Simulation summary

Crystal  Symmetry  Case  Functional  Remark  Result
ZnGa2GeP4  I-42m  temperature: 300  Boltzmann equation in the hybrid HSE06  -  average lattice thermal conductivity at room temperature (HSE06) 56.5 W/(m·K); smallest principal value of the HSE06 BTE lattice thermal conductivity tensor at room temperature 56.47 W/(m·K); κ$_{ph}$ anisotropy ratio (max/min, 300 K, HSE06-BTE) 1.00; HSE06-BTE average phonon linewidth normalized by frequency at room temperature 0.60 %; coherence fraction κ$_{C}$/κ$_{L}$ at room temperature (HSE06, BTE) 0.00 %
MgCo2O4  Fd-3m  temperature: 300  Boltzmann equation in the hybrid HSE06  -  average lattice thermal conductivity at room temperature (HSE06) 73.2 W/(m·K); smallest principal value of the HSE06 BTE lattice thermal conductivity tensor at room temperature 73.20 W/(m·K); κ$_{ph}$ anisotropy ratio (max/min, 300 K, HSE06-BTE) 1.00; HSE06-BTE average phonon linewidth normalized by frequency at room temperature 0.38 %; coherence fraction κ$_{C}$/κ$_{L}$ at room temperature (HSE06, BTE) 1.46 %
CoAlB$_{2}$O$_{6}$  R$\bar{3}$  temperature: 300  Boltzmann equation in the hybrid HSE06  -  average lattice thermal conductivity at room temperature (HSE06) 46.4 W/(m·K); smallest principal value of the HSE06 BTE lattice thermal conductivity tensor at room temperature 39.82 W/(m·K); κ$_{ph}$ anisotropy ratio (max/min, 300 K, HSE06-BTE) 1.25; HSE06-BTE average phonon linewidth normalized by frequency at room temperature 0.51 %; coherence fraction κ$_{C}$/κ$_{L}$ at room temperature (HSE06, BTE) 0.64 %
cesium metatantalate  R$\bar{3}$  temperature: 300  Boltzmann equation in the hybrid HSE06  -  average lattice thermal conductivity at room temperature (HSE06) 1.9 W/(m·K); smallest principal value of the HSE06 BTE lattice thermal conductivity tensor at room temperature 0.62 W/(m·K); κ$_{ph}$ anisotropy ratio (max/min, 300 K, HSE06-BTE) 4.08; HSE06-BTE average phonon linewidth normalized by frequency at room temperature 4.18 %; coherence fraction κ$_{C}$/κ$_{L}$ at room temperature (HSE06, BTE) 13.85 %
Pt$_{2}$CuCaO$_{6}$  Cmmm  temperature: 300  Boltzmann equation in the hybrid HSE06  without scattering by spins  average lattice thermal conductivity at room temperature (HSE06) 45.6 W/(m·K); smallest principal value of the HSE06 BTE lattice thermal conductivity tensor at room temperature 28.94 W/(m·K); κ$_{ph}$ anisotropy ratio (max/min, 300 K, HSE06-BTE) 2.42
CuAgBaSiSe$_{4}$  Cc  temperature: 300  Boltzmann equation in the hybrid HSE06  -  average lattice thermal conductivity at room temperature (HSE06) 0.59 W/(m·K); smallest principal value of the HSE06 BTE lattice thermal conductivity tensor at room temperature 0.55 W/(m·K); κ$_{ph}$ anisotropy ratio (max/min, 300 K, HSE06-BTE) 1.18; HSE06-BTE average phonon linewidth normalized by frequency at room temperature 6.54 %; coherence fraction κ$_{C}$/κ$_{L}$ at room temperature (HSE06, BTE) 30.04 %
W$_{6}$SrBr$_{6}$Cl$_{8}$  R$\bar{3}$  temperature: 300  Boltzmann equation in the hybrid HSE06  -  average lattice thermal conductivity at room temperature (HSE06) 0.38 W/(m·K); smallest principal value of the HSE06 BTE lattice thermal conductivity tensor at room temperature 0.38 W/(m·K); κ$_{ph}$ anisotropy ratio (max/min, 300 K, HSE06-BTE) 1.00; HSE06-BTE average phonon linewidth normalized by frequency at room temperature 3.10 %; coherence fraction κ$_{C}$/κ$_{L}$ at room temperature (HSE06, BTE) 29.96 %
Ga2Al2SnO8  C2/m  temperature: 300  Boltzmann equation in the hybrid HSE06  -  average lattice thermal conductivity at room temperature (HSE06) 18.2 W/(m·K); smallest principal value of the HSE06 BTE lattice thermal conductivity tensor at room temperature 11.52 W/(m·K); κ$_{ph}$ anisotropy ratio (max/min, 300 K, HSE06-BTE) 2.36; HSE06-BTE average phonon linewidth normalized by frequency at room temperature 1.12 %; coherence fraction κ$_{C}$/κ$_{L}$ at room temperature (HSE06, BTE) 1.76 %